Calculated properties

| formula | symmetry | system | theory | remark | result |
|---|---|---|---|---|---|
| rhombohedral perovskite LaAlO3 | - | nearest-neighbor Sr_La–Sr_La pair, in the q = 0 charge state | r²SCAN | such values missed their lab check | defect-induced change in the 1s binding energy of one oxygen atom 4.4 Å from the center of the defect (initial-state model, relative to the perfect crystal) 0.27 eV; defect-induced change in the 1s binding energy of one oxygen atom 5.5 Å from the center of the defect (initial-state model, relative to the perfect crystal) 0.24 eV; defect-induced change in the 1s binding energy of one oxygen atom 5.6 Å from the center of the defect (initial-state model, relative to the perfect crystal) 0.24 eV; defect-induced change in the 1s binding energy of one oxygen atom 6.4 Å from the center of the defect (initial-state model, relative to the perfect crystal) 0.23 eV |
| HfZrO4 | Pc | Ta on Hf's site next to Y on Hf's site, polar orthorhombic phase, Hf and Zr in alternate (001) planes, charge 0 | r²SCAN | such values missed their lab check | defect-induced change in the 1s binding energy of one oxygen atom 0.9 Å from the center of the defect (initial-state model, relative to the perfect crystal) 0.47 eV; defect-induced change in the 1s binding energy of one oxygen atom 2.1 Å from the center of the defect (initial-state model, relative to the perfect crystal) -0.22 eV; defect-induced change in the 1s binding energy of one oxygen atom 2.4 Å from the center of the defect (initial-state model, relative to the perfect crystal) -0.31 eV; defect-induced change in the 1s binding energy of one oxygen atom 2.5 Å from the center of the defect (initial-state model, relative to the perfect crystal) 0.29 eV; initial-state O 1s core-level binding-energy shift relative to the perfect crystal (single atom 2.6 Å from the defect center, lower value of the 2 inequivalent sites at that distance) 0.09 eV; O 1s BE shift vs. defect-free bulk in the initial-state approximation (single atom 2.6 Å from the defect centre, higher-valued of 2 environments at this distance) 0.33 eV |
| alpha-quartz GeO2 | - | nearest-neighbor Al_Ge–F_O pair, in the q = 0 charge state | r²SCAN | such values missed their lab check | initial-state O 1s core-level shift (CLS) in binding energy vs. pristine bulk, mean over 3 atoms 2.1 Å from the defect centre -1.03 eV; defect-induced change in the 2p binding energy of one germanium atom 2.6 Å from the center of the defect (initial-state model, relative to the perfect crystal) 0.91 eV; defect-induced change in the 1s binding energy of one oxygen atom 3.0 Å from the center of the defect (initial-state model, relative to the perfect crystal) 0.51 eV; defect-induced change in the 1s binding energy of one oxygen atom 3.1 Å from the center of the defect (initial-state model, relative to the perfect crystal) 0.10 eV; defect-induced change in the 2p binding energy of one germanium atom 3.2 Å from the center of the defect (initial-state model, relative to the perfect crystal) -0.34 eV; defect-induced change in the 1s binding energy of one oxygen atom 3.4 Å from the center of the defect (initial-state model, relative to the perfect crystal) -0.13 eV |
| zircon (ZrSiO4) | - | nearest-neighbor F_O–La_Zr pair, in the q = 0 charge state | r²SCAN | such values missed their lab check | initial-state O 1s core-level binding energy shift relative to the pristine crystal, averaged over 2 atoms at 3.5 Å from the defect center (lower value of 2 inequivalent site types at that distance) 0.30 eV; O 1s BE shift vs. defect-free bulk in the initial-state approximation (single atom 3.5 Å from the defect centre, higher-valued of 2 environments at this distance) 0.36 eV |
| bixbyite Y2O3 | - | nearest-neighbor Al_Y–V_O pair, charge state +2, at the Y site coordinated by 6 O at 2.25–2.33 Å | r²SCAN | such values missed their lab check | defect-induced change in the 1s binding energy of one oxygen atom 1.7 Å from the center of the defect (initial-state model, relative to the perfect crystal) 1.06 eV; defect-induced change in the 1s binding energy of one oxygen atom 1.8 Å from the center of the defect (initial-state model, relative to the perfect crystal) 0.93 eV; defect-induced change in the 1s binding energy of one oxygen atom 2.6 Å from the center of the defect (initial-state model, relative to the perfect crystal) 0.60 eV; initial-state O 1s core-level binding-energy shift relative to the perfect crystal (single atom 3.0 Å from the defect center, lower value of the 2 inequivalent sites at that distance) -0.21 eV; O 1s BE shift vs. defect-free bulk in the initial-state approximation (single atom 3.0 Å from the defect centre, higher-valued of 2 environments at this distance) 0.81 eV; defect-induced change in the 1s binding energy of one oxygen atom 3.5 Å from the center of the defect (initial-state model, relative to the perfect crystal) 0.76 eV |
| monoclinic HfO2 | - | nearest-neighbor Ca_Hf–S_O pair, charge state +2, at the O site coordinated by 3 Hf at 2.04–2.14 Å | r²SCAN | such values missed their lab check | defect-induced change in the 1s binding energy of one oxygen atom 4.7 Å from the center of the defect (initial-state model, relative to the perfect crystal) 0.70 eV; defect-induced change in the 1s binding energy of one oxygen atom 5.8 Å from the center of the defect (initial-state model, relative to the perfect crystal) 0.85 eV |
| monoclinic ZrO2 | - | nearest-neighbor Ca_Zr–Si_Zr pair, in the q = -2 charge state | r²SCAN | such values missed their lab check | defect-induced change in the 1s binding energy of one oxygen atom 1.3 Å from the center of the defect (initial-state model, relative to the perfect crystal) -0.33 eV; defect-induced change in the 1s binding energy of one oxygen atom 1.4 Å from the center of the defect (initial-state model, relative to the perfect crystal) -0.24 eV; defect-induced change in the 1s binding energy of one oxygen atom 2.4 Å from the center of the defect (initial-state model, relative to the perfect crystal) 0.08 eV; defect-induced change in the 1s binding energy of one oxygen atom 2.6 Å from the center of the defect (initial-state model, relative to the perfect crystal) -0.48 eV; defect-induced change in the 1s binding energy of one oxygen atom 2.7 Å from the center of the defect (initial-state model, relative to the perfect crystal) -0.94 eV; initial-state O 1s core-level binding-energy shift relative to the perfect crystal (single atom 3.0 Å from the defect center, lower value of the 2 inequivalent sites at that distance) -0.72 eV |
| α-Al2O3 | R-3c | nearest-neighbor C_Al–Ca_Al pair, in the q = -2 charge state | r²SCAN | such values missed their lab check | defect-induced change in the 1s binding energy of one oxygen atom 0.9 Å from the center of the defect (initial-state model, relative to the perfect crystal) 0.85 eV; defect-induced change in the 1s binding energy of one oxygen atom 2.1 Å from the center of the defect (initial-state model, relative to the perfect crystal) -1.60 eV; defect-induced change in the 1s binding energy of one oxygen atom 2.3 Å from the center of the defect (initial-state model, relative to the perfect crystal) 1.15 eV; initial-state O 1s core-level binding-energy shift relative to the perfect crystal (single atom 2.5 Å from the defect center, lower value of the 2 inequivalent sites at that distance) -1.78 eV; O 1s BE shift vs. defect-free bulk in the initial-state approximation (single atom 2.5 Å from the defect centre, higher-valued of 2 environments at this distance) -1.47 eV; defect-induced change in the 1s binding energy of one oxygen atom 2.8 Å from the center of the defect (initial-state model, relative to the perfect crystal) -1.67 eV |